Calculated properties

A (110) film of TaB (about 11 Å thick, with Zr for the outermost Ta) was studied in DFT (PBEsol), where its work function Φ equals 3.6 eV.
Within SevenNet-l3i5 (machine-learned potential), Th4AsP3Te4 (space group I-42m) is found to have a cell volume per atom of 27 Å3/atom.